With rev-vdW-DF2//r2SCAN+rVV10, we obtain for HfCl4 adsorbed on a full inhibitor layer of (dimethylamino)trimethylsilane (bound by SiMe3(NMe2) → SiC3H9* + C2H6N*; 1.1 per nm²) on 0.50 ML O/Mo(110) in the (2×1) phase (3-fold hollow sites) (cell footprint 1.82 nm²) (remark: not checked against measurements) a molecular adsorption energy (negative if bound) of -1.08 eV.
Calculations on tricarbonyl(trimethylenemethane)ruthenium adsorbed on a full inhibitor layer of octylphosphonic acid (bound by OctPO3H2 → PC8H18O3* + ½ H2; 5.4 per nm²), less one molecule per cell, on clean Cu(111) (cell footprint 1.48 nm²) with rev-vdW-DF2//r2SCAN+rVV10 (remark: not checked against measurements; the reference layer relaxed to a lower form) yield a molecular adsorption energy (negative if bound) of -0.33 eV.
With HSE06-D3(BJ)//r2SCAN+rVV10, we obtain for tetrakis(dimethylamido)hafnium adsorbed on a full inhibitor layer of 1-octanethiol (bound by OctSH + OH* → C8H17S* + H2O; 4.2 per nm²), less one molecule per cell, on amorphous HfO2 surface with an OH density of 6.7 nm⁻² (cell footprint 1.19 nm²) (remark: not checked against measurements; one patch of a glass that a learned potential made) a molecular adsorption energy (negative if bound) of -0.77 eV.
With optB88-vdW//r2SCAN+rVV10, we obtain for HfI4 adsorbed on a full inhibitor layer of aniline (bound by aniline → C6H6N* + ½ H2; 2.7 per nm²) on clean W(110) (cell footprint 1.48 nm²) (remark: not checked against measurements) a molecular adsorption energy (negative if bound) of -1.04 eV.
With optB88-vdW//r2SCAN+rVV10, we obtain for Mo(CO)6 adsorbed on a full inhibitor layer of butyltrihydroxysilane (bound by Si(nBu)(OH)3 + OH* → SiC4H11O3* + H2O; 3.6 per nm²) on amorphous Al2O3 surface with an OH density of 7.2 nm⁻² (cell footprint 1.11 nm²) (remark: not checked against measurements; one patch of a glass that a learned potential made; the reference layer relaxed to a lower form; the slab has a lower form) a molecular adsorption energy (negative if bound) of -0.71 eV.
Calculations on Mo(CO)6 adsorbed on GaN(0001) with 75% of the surface Ga atoms bearing OH and 25% bearing H2O (cell footprint 1.05 nm²) with rev-vdW-DF2//r2SCAN+rVV10 (remark: not checked against measurements; the polar slab has an unscreened field; the slab has a lower form) yield a molecular adsorption energy (negative if bound) of -0.33 eV.
With r2SCAN+rVV10, we obtain for H2 adsorbed on a full inhibitor layer of butanoic acid (bound by nPrCOOH + OH* → C4H7O2* + H2O; 0.7 per nm²) on methylated amorphous SiO2 with 2.8 Si-CH3/nm² and 1.4 OH/nm² (model of SiOCH) (cell footprint 1.45 nm²) (remark: this method missed its lab check on layers' densities and losses; one patch of a glass that a learned potential made; the slab may have a lower form) a molecular adsorption energy (negative if bound) of -0.09 eV.
With HSE06-D3(BJ)//r2SCAN+rVV10, we obtain for tetrakis(dimethylamido)hafnium adsorbed on a full inhibitor layer of (dimethylamino)trimethylsilane (bound by SiMe3(NMe2) + H* → SiC3H9* + C2H7N; 2.8 per nm²), less one molecule per cell, on model of the native oxide film on cobalt, wurtzite CoO(0001) with bridging OH at a surface density of 5.7 nm⁻² (cell footprint 1.40 nm²) (remark: not checked against measurements) a molecular adsorption energy (negative if bound) of -0.79 eV.
With optB88-vdW//r2SCAN+rVV10, we obtain for H2 adsorbed on Cu2O(100) with 5.6 bridging OH per nm² (a model of copper's native oxide), carrying the product of O-H* + Ru(EtCp)(dmpd) → O-Ru(EtCp)* + Hdmpd (1.43 nm² cell) (remark: not checked against measurements; the precursor's own reaction is doubtful) a molecular adsorption energy (negative if bound) of -0.11 eV.
Calculations on Mo(CO)6 adsorbed on a full inhibitor layer of methanesulfonic acid (bound by MeSO3H → CH3SO3* + ½ H2; 5.6 per nm²), less one molecule per cell, on bare TiN(100) surface (cell footprint 1.78 nm²) with optB88-vdW//r2SCAN+rVV10 (remark: not checked against measurements) yield a molecular adsorption energy (negative if bound) of -0.99 eV.
Calculations on bis(ethylcyclopentadienyl)ruthenium adsorbed on a full inhibitor layer of (dimethylamino)trimethylsilane (bound by SiMe3(NMe2) → SiC5H14N* + ½ H2; 2.0 per nm²), less one molecule per cell, on clean Rh(111) (cell footprint 0.99 nm²) with optB88-vdW//r2SCAN+rVV10 (remark: not checked against measurements; crowded by its periodic images; its electronic state is in doubt; r2SCAN+rVV10's magnetism here may be an artefact) yield a molecular adsorption energy (negative if bound) of -1.23 eV.
With optB88-vdW//r2SCAN+rVV10, we obtain for MoF6 adsorbed on bare Ta(110) (1.23 nm² cell) (remark: not checked against measurements; the adsorbed molecule has a nearly broken bond) a molecular adsorption energy (negative if bound) of -3.41 eV.
Calculations on bis(ethylcyclopentadienyl)ruthenium adsorbed on a full inhibitor layer of aniline (bound by aniline + OH* → C6H6N* + H2O; 3.8 per nm²) on OH-terminated disordered RuO2 layer on Ru(0001) at 3.8 OH/nm², modelling native ruthenium oxide (cell footprint 1.57 nm²) with optB88-vdW//r2SCAN+rVV10 (remark: not checked against measurements; its electronic state is in doubt; one patch of a glass that a learned potential made) yield a molecular adsorption energy (negative if bound) of -0.85 eV.
With r2SCAN+rVV10, we obtain for (1,3-cyclohexadiene)(p-cymene)ruthenium adsorbed on amorphous Ta2O5 with 4.7 OH per nm² (1.27 nm² cell) (remark: not checked against measurements; one patch of a glass that a learned potential made; the slab has a lower form) a molecular adsorption energy (negative if bound) of -1.50 eV.
Calculations on tricarbonyl(trimethylenemethane)ruthenium adsorbed on a full inhibitor layer of 1-hexene (bound by BuCHCH2 → C6H11* + ½ H2; 4.4 per nm²) on clean Ru(0001) (cell footprint 1.57 nm²) with rev-vdW-DF2//r2SCAN+rVV10 (remark: not checked against measurements) yield a molecular adsorption energy (negative if bound) of -0.44 eV.
Calculations on H2 adsorbed on amorphous WO3 with 4.1 OH·nm⁻² representing the native oxide on tungsten, following the surface reaction O-H* + MoO2Br2 → O-MoO2Br* + HBr (cell footprint 1.46 nm²) with optB88-vdW//r2SCAN+rVV10 (remark: not checked against measurements; one patch of a glass that a learned potential made) yield a molecular adsorption energy (negative if bound) of -0.14 eV.